Calculated properties

compound; space group; system; method; near-Fermi-level density of states (DOS, window half-width ≈ 0.4 eV) [states/eV per atom]; DOS spin polarization near EF [%]; total spin moment ms of the cell [μ_B]; largest local magnetic moment (spin contribution) [μ_B]
CoAg; #164; iron on the cobalt site (3-fold site), dopant: Fe, 25%; DFT-HSE06; 0.338; -29.85; 9.289; 3.401